Simulation summary

When neutral antisite barium on the yttrium sublattice (BaY) in BaYMn4P4 [P4/mmm] (40-atom supercell) is calculated with DFT (r2SCAN), the DOS within ~0.4 eV of E_F is 0.464 states/eV per atom, the spin polarization near the Fermi level is -7.49 %, the net spin magnetisation per cell is 31.77 μ_B and the maximum site-projected spin moment is 2.148 μ_B.

We ran DFT (r2SCAN) on the (010) facet of Y3RhNi [P2_1/m] (7.9 Å thick film) and found that its electron work function is 3.00 eV.

When the (001) facet of ytterbium(II) bromide (YbBr2) [Pbcn] (10.8 Å thick film) is calculated with DFT (r2SCAN), the γ_surf is 0.33 J/m².

We ran r2SCAN+SOC on the (110) facet of AgInBi [F-43m] (7.2 Å thick film) (remark: doubtful) and found that its DOS within ~0.2 eV of E_F is 0.399 states/eV per atom.